| compound | system | method | remark | initial-state O 1s binding-energy shift (relative to its element's mean in the defect-free film) [eV] | initial-state O 1s binding-energy shift (relative to the same atom without the defect) [eV] |
|---|---|---|---|---|---|
| glassy InGaZnO4 | O atom (bonded to 1 In, 1 Ga and 2 Zn; 3.12 Å from the defect) at an O vacancy (charge +2; the missing O was bonded to 1 In and 2 Ga; nearest metals Ga at 1.9 Å, Ga at 2.2 Å, In at 2.3 Å, Zn at 2.8 Å and Zn at 2.9 Å) | r²SCAN | not checked against measurements; a learned potential made the glass; without the cell's charged background, about 0.2 eV higher per unit of positive charge; with the core hole its sign may differ | 0.37 | -0.01 |